| crystal | space group | case | method | remark | result | experimental value |
|---|---|---|---|---|---|---|
| Al1 Fe1 Mn1 | #129 | - | HSE06 | - | mean density of states in a window of roughly ±0.2 eV centred on E$_F$ 0.452 states/eV per atom; electron spin polarization in an energy window around E$_F$ -51.86 %; largest atomic spin magnetic moment 4.089 μB | - |
| Br1 Cl5 Cs1 In2 Y1 | #1 | - | PBEsol | - | density ρ 3.378 g/cm³; mean nearest-neighbour distance 2.776 Å; lattice parameter a 7.082 Å; unit cell dimension b 7.833 Å; c lattice constant 8.080 Å; mean nearest-neighbour (NN) separation for chlorine 2.632 Å | - |
| Co4GaSn3 | Pmmm | - | r2SCAN | - | mean density of states in a window of roughly ±0.4 eV centred on E$_F$ 0.259 states/eV per atom; electron spin polarization in an energy window around E$_F$ 7.83 %; frequency of the highest optical mode at Γ in the computed cell 243.6 cm⁻¹; largest atomic spin magnetic moment 0.983 μB | - |
| ZnIn2GeO6 | R-3 | - | SCAN+rVV10 | - | cell volume per atom 11.0 Å³/atom | - |
| Nb2 S1 | #129 | - | rev-vdW-DF2 | - | min. optical phonon freq. at Γ (imag. as negative) 77.61 cm⁻¹ | - |
| hexagonal MnCoGe | - | - | HISS | - | cell volume per atom 13.4 Å³/atom | - |
| Au1 Cu1 Ga4 La6 | #139 | - | PET-OMat-S (machine-learned potential) | - | polycrystalline shear wave velocity 1.767 km/s; elastic Debye temperature θ$_D$ 197.3 K | - |
| Ga1 La5 | #65 | - | HSE06 | doubtful: it includes the strain energy of another functional's geometry | heat of formation -0.15 eV per atom | - |
| Hg1 Pb2 Sn2 Te5 | #44 | - | PET-OMAD-S (machine-learned potential) | without LO-TO splitting | maximum zone-center phonon frequency (no LO-TO splitting) 116 cm⁻¹ | - |
| C3 Mg2 | #12 | under biaxial strain of +3% in the (100) plane, other dimensions fixed | HSE06 | - | mean nearest-neighbour distance 1.702 Å; minimum first-shell distance around C 1.326 Å; longest center-to-vertex distance in the C coordination polyhedron 1.326 Å | - |
| Zr2N2O | I4/mmm | - | WC | - | calculated bandgap energy 1.44 eV | - |
| Br5 Li3 Tl2 | #12 | - | r2SCAN | - | cell volume per atom 27.8 Å³/atom | - |
| Cd2 Mg1 Te4 Zn1 | #160 | - | HSE06 | without LO-TO splitting | maximum zone-center phonon frequency (no LO-TO splitting) 268 cm⁻¹ | - |
| Al2 As1 Ga2 P2 Sb1 | #35 | - | PBEsol | - | conduction-band effective mass 0.13 m_0 | - |
| Ag1 As2 Se2 Tl3 | #115 | - | v2-sregTM | - | calculated bandgap energy 0.00 eV | - |
| Cs4SSe | R-3m | - | r2SCAN | - | cell volume per atom 47.7 Å³/atom | - |
| GaAl3P2Sb2 | R3m | +3.6% shear strain between [11-20] and [1-100] | r2SCAN | - | min. optical phonon freq. at Γ (imag. as negative) 45.92 cm⁻¹ | - |
| Rb2Li2TeSe | Imma | +2% uniaxial strain along [001] | LDA | - | cell volume per atom 27.4 Å³/atom | - |
| Ti2SiGe | Pm | - | r2SCAN+SOC | - | mean density of states in a window of roughly ±0.4 eV centred on E$_F$ 0.457 states/eV per atom | - |
| 2H-YCuO$_2$ | - | (0001) plane strained biaxially by -0.5% | GW (G0W0 from r2SCAN) | - | calculated bandgap energy 3.65 eV | unstrained YCuO2 (phase not stated): optical gap = 3.5 eV |
| Cd3 Hg2 S8 Zn3 | #156 | at 4.5 GPa | PBEsol | without LO-TO splitting | maximum zone-center phonon frequency (no LO-TO splitting) 361 cm⁻¹ | - |
| Ti6Ga2BC | C2/m | - | LDA | - | calculated bandgap energy 0.00 eV | - |
| TaNbSi | Fmmm | - | PET-OMAD-S (machine-learned potential) | - | heat of formation -0.61 eV per atom | - |
| roquesite (CuInS$_2$) | - | (001) plane strained biaxially by -3% | HSEsol | - | calculated bandgap energy 1.07 eV | unstrained CuInS2 (chalcopyrite, I-42d): band gap = 1.5 eV (298 K) |